{"compound": "reaction SiH3Cl* → SiH2Cl* + H* on Si-terminated PtSi(011) (axes b < a < c) precovered with 4.4 PF3 per nm²", "system": "A = 1.58 nm²", "method": "harmonic transition-state theory on RPBE//rev-vdW-DF2", "remark": "the layer rearranges into a lower form than its reference; the layer has a lower arrangement that the search missed; counts from the reactant's rearranged layer; the search may have missed a lower arrangement of the layer; the reactant is unbound in this method, so this means little", "log10 of the rate constant of the forward reaction in s⁻¹ at 200 °C": 7.6, "log10 of the rate constant of the forward reaction in s⁻¹ at 300 °C": 8.2, "log10 of the rate constant of the forward reaction in s⁻¹ at 400 °C": 8.6}
{"compound": "reaction 1/2 [Cu(Me-amd)]2(g) + 1/2 chd(g) → Cu(s) + HMe-amd(g) + 1/2 C6H6(g)", "system": "HMe-amd: N,N'-dimethylacetamidine, Me-amd: N,N'-dimethylacetamidinate, chd: 1,3-cyclohexadiene", "method": "RPBE//rev-vdW-DF2", "remark": "this method missed its lab check, putting depositions too far uphill", "ΔEel for the reaction [eV]": -0.82, "reaction Gibbs energy at 200 °C with all gaseous species at partial pressures of 1 bar [eV]": -1.26, "reaction Gibbs energy at 300 °C with all gaseous species at partial pressures of 1 bar [eV]": -1.34, "reaction Gibbs energy at 400 °C with all gaseous species at partial pressures of 1 bar [eV]": -1.43}
{"compound": "Si(100)-(2×1), with one H on each dimer atom", "system": "band of the C-C stretch of CH3 bonded to C (mixed with the symmetric N-C stretch of CH2 bonded to C and N; the 2nd highest in wavenumber of 3 such; one mode per cell) at the reacting site after the step Si-H* + Hf(NEt2)4 → Si-Hf(NEt2)3* + HNEt2, 1.2 nm² cell", "method": "DFT (PBEsol)", "remark": "the product may have lower forms", "average length of the bonds undergoing the stretching vibration [Å]": 1.521}
{"compound": "H2O2 adsorbed on Ir(111) precovered with 1.9 (EtCp) per nm²", "system": "1.61 nm² cell", "method": "optB88-vdW//rev-vdW-DF2", "remark": "the same calculation in rev-vdW-DF2 missed its lab check on clean surfaces; the clean surface's cell may differ in width; it binds differently on the clean surface", "weakening of adsorption relative to the clean surface (positive if weaker) [eV]": -0.10}